With DFT-r2SCAN, we obtain for an Y substitutional on La in LaAuBi2 in P4/nmm (sublattice concentration 1/8) a density of states within about 0.4 eV of the Fermi energy of 0.389 states/eV per atom. With DFT-HSE06, we obtain for a W substitutional on Sc (next to 3 C) in Sc3GaCN in P-3m1 (sublattice concentration 1/18) a density of states within about 0.4 eV of the Fermi energy of 0.213 states/eV per atom. With r²SCAN+rVV10, we obtain for a Ge substitutional on Cr (12-fold site) in Cr23C6 in Fm-3m (sublattice concentration 1/23) a density of states within about 0.4 eV of the Fermi energy of 0.738 states/eV per atom. With HISS, we obtain for HfZrBi in I4mm a density of states within about 0.4 eV of the Fermi energy of 0.557 states/eV per atom. With DFT-HSE06, we obtain for ThCr2Si2-type SrCo2Si2 in I4/mmm a density of states within about 0.4 eV of the Fermi energy of 0.230 states/eV per atom. With DFT-r2SCAN, we obtain for Co3Si2 in P-6m2 a density of states within about 0.4 eV of the Fermi energy of 0.743 states/eV per atom, a spin polarization P close to the Fermi level of -37.39 % and a largest on-site spin moment of 1.093 μ_B. With MS1, we obtain for a Co substitutional on Pt (site 1 of 4) in Pt9ZnIn2 in P4/mmm (sublattice concentration 1/18) a density of states within about 0.4 eV of the Fermi energy of 0.648 states/eV per atom, a spin polarization P close to the Fermi level of -2.40 %, a total spin moment per cell of 2.605 μ_B and a largest on-site spin moment of 2.110 μ_B. Calculations on the neutral Cu vacancy (site 1 of 2) in CaPd6Cu6 in C2/m (26-atom supercell) with HISS (remark: doubtful: the average over energy may be far from the value at the Fermi level itself, and can even change the other way) yield a density of states within about 0.4 eV of the Fermi energy of 0.198 states/eV per atom.